Computed values

r2SCAN predicts that the (021) surface of ThSiO (Cmcm) has a NH$_3$ adsorption energy ΔE$_{ads}$ in the molecular state from r2SCAN of -0.99 eV. r2SCAN predicts that the (010) surface plane of SrY$_9$Ga$_2$S$_8$ (#10) has a NH$_3$ adsorption energy ΔE$_{ads}$ in the molecular state from r2SCAN of -0.88 eV. r2SCAN gives the (010) surface plane of TiV$_2$O$_4$ (#65) a NH$_3$ adsorption energy ΔE$_{ads}$ in the molecular state from r2SCAN of -1.37 eV. r2SCAN gives the (110) surface of BaTi6O12 (I4/m) a NH$_3$ adsorption energy ΔE$_{ads}$ in the molecular state from r2SCAN of -0.83 eV. r2SCAN predicts that the (0001) surface plane of Th$_3$Ni$_{13}$B$_2$ (#191) has a NH$_3$ adsorption energy ΔE$_{ads}$ in the molecular state from r2SCAN of -0.83 eV. r2SCAN gives the (011) surface plane of VNi$_{14}$Si (#47) a NH$_3$ adsorption energy ΔE$_{ads}$ in the molecular state from r2SCAN of -1.25 eV. r2SCAN gives the (310) surface plane of Sc$_5$GaS$_4$ (#87) a NH$_3$ adsorption energy ΔE$_{ads}$ in the molecular state from r2SCAN of -0.93 eV. r2SCAN predicts that the (210) surface plane of HfAs$_2$ (#62) has a NH$_3$ adsorption energy ΔE$_{ads}$ in the molecular state from r2SCAN of -1.41 eV. r2SCAN gives the (010) surface of HfCu6Zn2Al2Si2 (Immm) a NH$_3$ adsorption energy ΔE$_{ads}$ in the molecular state from r2SCAN of -1.30 eV. r2SCAN predicts that the (10$\bar{1}$4) surface plane of CaHfN$_2$ (#166) has a NH$_3$ adsorption energy ΔE$_{ads}$ in the molecular state from r2SCAN of -0.60 eV. r2SCAN predicts that the (110) surface plane of NbFe$_2$Ni$_8$Ga$_5$ (#123) has a NH$_3$ adsorption energy ΔE$_{ads}$ in the molecular state from r2SCAN of -1.46 eV. r2SCAN gives the (100) surface plane of Ba$_4$SnGe (#11) a NH$_3$ adsorption energy ΔE$_{ads}$ in the molecular state from r2SCAN of -0.60 eV. r2SCAN predicts that the (101) surface plane of LuNiSn (#62) has a NH$_3$ adsorption energy ΔE$_{ads}$ in the molecular state from r2SCAN of -1.23 eV. r2SCAN predicts that the (110) surface plane of MgMnAl$_4$Te$_8$ (#81) has a NH$_3$ adsorption energy ΔE$_{ads}$ in the molecular state from r2SCAN of -1.43 eV. r2SCAN gives the (11-20) surface of SrYGa2As3 (P3m1) a NH$_3$ adsorption energy ΔE$_{ads}$ in the molecular state from r2SCAN of -1.11 eV.